First-principles data

At the DFT (r2SCAN) level, trigonal Cd2Ti4N3 in P-3m1, trigonal shows an incompressibility of 154 GPa.